First-principles data

crystal & symmetry & case & method & remark & result \\
\hline
AcOBr & P4/nmm & (100) surface, 4.3 Å film & PBEsol & - & IP 6.55 eV \\
ZnInGa & #12 & - & PBEsol & without LO-TO splitting & top zone-centre optical mode 188 cm^-1 \\
WTiSi2C4 & #156 & (11-20) surface, film 6.3 angstroms in thickness & HSE06 & - & calculated electronic band gap 0.54 eV \\
VPt2S3Se3 & #8 & - & rev-vdW-DF2 & - & magnetic moment 0.11 μB per atom \\
Y2Ir3NiAl4 & #115 & neutral Ni interstitial, 30-atom cell, μi = μi(pure element) & PBEsol & doubtful: it relaxed to a cell whose proportions differ from the given one's by over 8% & formation enthalpy 0.95 eV \\
Ba2LaTaO6 & #12 & Pb replacing Ta, substitution level 1/4 & r2SCAN+rVV10 & - & ΔE_sub 9.76 eV \\
Mo4NiCuAl10 & #47 & - & r2SCAN & - & cell length a 3.751 Å; b-axis lattice constant 7.499 Å; c-axis lattice parameter 8.197 Å \\
ordered Mg0.75Zn0.25O & #215 & Ga replacing Zn, substitution level 1/4 & revTPSS & doubtful: it includes the strain energy of another functional's geometry & ΔE_sub 0.21 eV \\
InSn2 & - & (001) slab, about 7 Å thick, with silicon in place of the outermost tin & vdW-DF3-opt1 & doubtful & DOS near EF (about ±0.2 eV) 0.423 states/eV per atom \\
Au7AgSn2Sb2 & C2/m & Ge substituting for Sn, 1 in 8 & r2SCAN & - & ΔE_sub 0.37 eV \\
Ta2Ni2GeSi & #26 & As replacing Si, substitution level 1/4 & PBEsol & - & DOS near EF (about ±0.4 eV) 0.535 states/eV per atom \\
ordered Sn0.5Ge0.25Si0.25 & #12 & - & PBEsol & - & DOS near EF (about ±0.4 eV) 0.172 states/eV per atom \\